crystal; space group; system; experiment; method; remark; work function [eV]
W2MoSi6; C222; (001) surface, 13.2 Å film; -; GGA-PBEsol; -; 4.4
(010) monoclinic PdNiGe₂ surface; P2₁/m; 3.6 Å film; -; GGA-PBE; -; 4.6
(10-10) trigonal Hf₂ZrC₃ surface; P-3m1; 11.3 Å film; -; r2SCAN+rVV10; -; 3.9
(11-20) bismuth-I surface; -; 9.2 Å film; Bi (R-3m): work function = 4.17 eV (contact potential); r²SCAN; -; 4.1
HfPtS2Te2; Pm; sheet, 1 layer; -; GGA-PBEsol; -; 5.3
(101) tetragonal EuCo₂Si₂ surface; I4/mmm; 10.9 Å film; -; GGA-PBE; -; 4.6
C49 TiSi2; Cmcm; (001) surface, 5.4 Å film; TiSi2 (Fddd): work function = 3.95 eV; BLYP; -; 3.9
(010) monoclinic TiNbSi₄ surface; P2₁/m; 7.1 Å film; -; GGA-PBE; -; 4.5
(110) tetragonal TiTaRu₂ surface; P4/mmm; 4.3 Å film; -; r²SCAN; -; 4.3
(110) B2 IrAl surface; -; 6.3 Å film; -; GGA-PBE; -; 5.1
(010) orthorhombic Ca₂PtZn surface; Amm2; 8.5 Å film; -; LDA; -; 3.2
(010) orthorhombic Ti₂AlSi₃ surface; Amm2; 7.2 Å film; -; GGA-PBEsol; -; 4.3
trigonal HfSeTe; P3m1; 2D slab, 1 layer; -; optB88-vdW; doubtful; 4.9
(100) tetragonal YCuAs₂ surface; P4/nmm; 5.8 Å film; -; r²SCAN; -; 4.4
MgIn; P4/mmm; (110) surface, 9.3 Å film; -; LDA; -; 4.2
NbGeCSi; P3m1; (11-20) surface, 7.3 Å film; -; GGA-PBEsol; -; 3.9
(110) beta-GaCo surface; -; 8.2 Å film; -; WC; -; 4.9
scandium nitride; -; (001)-oriented film, about 9 Å thick; -; LDA; -; 3.7
(001) monoclinic Ni₃Bi₄ surface; C2/m; 16.6 Å film; -; LDA; -; 4.2
ordered InP₀.₅As₀.₅; -; (11-20)-oriented film, about 10 Å thick ({110} on the underlying cubic axes), with Ga for the outermost In; -; RPBE; -; 4.6
(010) monoclinic W₆C₅ surface; C2/m; 13.7 Å film; -; GGA-PBEsol; -; 4.7
tungsten ditelluride; -; Br_{Te} center (site 1 of 2) in a sheet, 6.25% Br; -; GGA-PBE; -; 4.3
(11-20) rhombohedral dibarium nitride surface; R-3m; 3.9 Å film; -; GGA-PBEsol; -; 1.7
(010) monoclinic Li₂CrO₃ surface; Cc; 12.7 Å film; -; GGA-PBE; -; 4.9